DFT results

Crystal & Functional & Remark & Result \\
\hline
hydrogen interstitial (H_i) in amorphous In-Zn oxide with In:Zn = 1:3 & HISS & a learned potential made the glass; not checked against measurements; some of its traps are shallow in r2SCAN, and may ionise in a larger cell & standard deviation over sites of the transition level (+1/-1) 0.22 eV; standard deviation over sites of the transition level (+1/-1, after any downhill hop at each charge) 0.21 eV; standard deviation over sites of the transition level (+1/-1, counting only the hydride at -1) 0.18 eV \\
nitrogen-on-oxygen substitutional defect in amorphous indium-gallium-zinc oxide (In:Ga:Zn molar ratio of 5:1:3) & HISS & a learned potential made the glass; not checked against measurements, and a related check on crystals missed; a single hole may be bound too weakly & standard deviation over sites of the transition level (+1/0) 0.53 eV; standard deviation over sites of the transition level (0/-1) 0.57 eV; standard deviation over sites of the transition level above valence band (+1/0) 0.47 eV; standard deviation over sites of the transition level above valence band (0/-1) 0.58 eV \\
H-occupied O vacancy in amorphous Ga-Zn oxide with Ga:Zn = 2:1 & HSE06 hybrid DFT & a learned potential made the glass; not checked against measurements; the RPA puts such levels lower in energy; some of its traps are shallow in r2SCAN, and may ionise in a larger cell & standard deviation over sites of the transition level (+1/-1) 0.27 eV; standard deviation over sites of the transition level (+1/-1, after any downhill hop at each charge) 0.25 eV \\
low-density amorphous InGaZnO4 (4.75 g/cm³) with one O atom replaced by F & r2SCAN meta-GGA & a learned potential made the glass; not checked against measurements; some of its traps are shallow in r2SCAN, and may ionise in a larger cell & standard deviation over sites of the transition level (+1/-1) 0.25 eV \\
interstitial H in amorphous In-Ga-Zn oxide (In:Ga:Zn = 2:3:1) & HISS & a learned potential made the glass; not checked against measurements; some of its traps are shallow in r2SCAN, and may ionise in a larger cell & standard deviation over sites of the transition level (+1/-1) 0.30 eV; standard deviation over sites of the transition level (+1/-1, after any downhill hop at each charge) 0.28 eV \\
hydrogen interstitial (H_i) in amorphous In-Ga oxide with In:Ga = 1:5 & r2SCAN meta-GGA & a learned potential made the glass; not checked against measurements; the RPA puts such levels lower in energy & standard deviation over sites of the transition level (+1/-1, counting only the hydride at -1) 0.20 eV \\
F_O defect in a-In-Ga-O (In/Ga = 2/1) & DD-PBE0 & a learned potential made the glass; not checked against measurements; some of its traps are shallow in r2SCAN, and may ionise in a larger cell & standard deviation over sites of the transition level (+1/-1) 0.36 eV \\
N_O defect in a-In-Zn-O (In/Zn = 1/5) & HISS & a learned potential made the glass; not checked against measurements, and a related check on crystals missed; a single hole may be bound too weakly & standard deviation over sites of the transition level (+1/0) 0.37 eV; standard deviation over sites of the transition level (0/-1) 0.20 eV; standard deviation over sites of the transition level above valence band (+1/0) 0.39 eV; standard deviation over sites of the transition level above valence band (0/-1) 0.21 eV \\
interstitial H in amorphous In-Ga-Zn-O with an In:Ga:Zn atomic ratio of 3:1:1 & DD-PBE0 & a learned potential made the glass; not checked against measurements & standard deviation over sites of the transition level (+1/-1, counting only the hydride at -1) 0.17 eV \\
interstitial O in amorphous In-Ga-Zn oxide (In:Ga:Zn = 2:1:3) & HSE06 hybrid DFT & a learned potential made the glass; not checked against measurements, and a related check on crystals missed & standard deviation over sites of the transition level (0/-2) 0.29 eV; standard deviation over sites of the transition level above valence band (0/-2) 0.26 eV \\
interstitial O in amorphous In-Ga-Zn oxide (In:Ga:Zn = 1:3:2) & r2SCAN meta-GGA & a learned potential made the glass; not checked against measurements, and a related check on crystals missed & standard deviation over sites of the transition level (0/-2) 0.21 eV; standard deviation over sites of the transition level above valence band (0/-2) 0.21 eV \\
V_O defect in amorphous In-Ga-Zn oxide, In/Ga/Zn = 1/1/2 & r2SCAN meta-GGA & a learned potential made the glass; not checked against measurements; the RPA puts such levels lower in energy; some of its traps are shallow in r2SCAN, and may ionise in a larger cell & standard deviation over sites of the transition level (+2/0) 0.25 eV; standard deviation over sites of the transition level (+2/0, after any downhill hop at each charge) 0.33 eV; standard deviation over sites of the transition level (+2/0, with both charges kept at one site) 0.24 eV \\
interstitial H in amorphous In-Ga-Zn-O with an In:Ga:Zn atomic ratio of 1:1:4 & HSE06 (relaxed in HSE06) & a learned potential made the glass; not checked against measurements; the RPA puts such levels lower in energy & standard deviation over sites of the transition level (+1/-1, counting only the hydride at -1) 0.16 eV \\
interstitial H in amorphous In-Ga-Zn-O with an In:Ga:Zn atomic ratio of 4:2:3 & HSE06 (relaxed in HSE06) & a learned potential made the glass; not checked against measurements; the RPA puts such levels lower in energy; some of its traps are shallow in r2SCAN, and may ionise in a larger cell & standard deviation over sites of the transition level (+1/-1) 0.22 eV; standard deviation over sites of the transition level (+1/-1, after any downhill hop at each charge) 0.21 eV \\
interstitial H in amorphous In-Ga-Zn-O with an In:Ga:Zn atomic ratio of 3:1:2 & DD-PBE0 & a learned potential made the glass; not checked against measurements & standard deviation over sites of the transition level (+1/-1, counting only the hydride at -1) 0.21 eV \\
interstitial H in amorphous In2O3 & DD-PBE0 & a learned potential made the glass; not checked against measurements; some of its traps are shallow in r2SCAN, and may ionise in a larger cell & standard deviation over sites of the transition level (+1/-1) 0.28 eV; standard deviation over sites of the transition level (+1/-1, after any downhill hop at each charge) 0.27 eV \\